Within r2SCAN, Ni₃InAs (space group Pmmn, No. 59) is found to have a unscreened plasma energy of free electrons of 4.31 eV, a least unscreened plasma energy over polarisations of 2.94 eV, a lowest plasmon of 16.00 eV, a plasmonic quality −ε1/ε2 at 633 nm of 0.13, a sunlight absorbed by an opaque piece of 42 % and a daylight through a 10 nm film of 32 %.